Calculated properties

When near-interface O interstitial in SiO$_{2}$/Si(111) (within amorphous SiO$_{2}$, 5.6 Å off interface 2, attached to 2 Si in charge state q = 0, to 2 Si in charge state q = -2) is calculated with r²SCAN (remark: one site in one model; one charge is only metastable; the defect moves or rebonds away from this site; its depth differs with its charge; the same calculation in HSE06 missed its lab check), the ε(0/-2) − E$_{VBM}$, Si is -0.29 eV and the ε(-1/-2) − E$_{VBM}$, Si is -0.37 eV.